First-principles data

r2SCAN-D4/SMD//B3LYP-D4 with no outer waters gives the ligand-exchange equilibrium [Pt(H2O)4]²⁺ + C2H7NO ⇌ [Pt(C2H7NO)(H2O)2]²⁺ + 2 H2O in water (ligand, in any protonation state: ethanolamine) (remark: the same calculation in ωB97M-V/SMD missed its lab check; the method's mean absolute error on like measurements is 8.8 log units) a common logarithm of the equilibrium binding constant at 25 °C of 19.3.
HISS + transition-state theory with r2SCAN prefactors predicts that V_O in amorphous In-Zn-O (In:Zn = 1:5 at. ratio) (N = 150 atoms, sample 2) (remark: a learned potential made the glass; not checked against measurements; a lower path may be missing) has an activation energy for defect diffusion (charge +2, 100–400 °C) of 1.91 eV and a log10 of the diffusion pre-exponential factor D_0 in cm²/s, charge state +2, 100 to 400 °C of -0.5.
PW6B95-D3(BJ)//ωB97X-D3(BJ) predicts that a ligand-transfer intermediate in the gas-phase reaction CuI + BH3 → CuH + BH2I (multiplicity 1, old and new bonds coexisting, off-pathway) (remark: not checked against measurements) has a relative enthalpy at 298 K (vs. separated reactants) of -92.9 kJ/mol.
r2SCAN-D4//ωB97X-D3(BJ) gives gaseous CF2ClI (name: chlorodifluoroiodomethane) (remark: not checked against measurements) an EA_vert of 0.36 eV, an adiabatic electron affinity (AEA) of 1.65 eV and an anion VDE of 2.74 eV.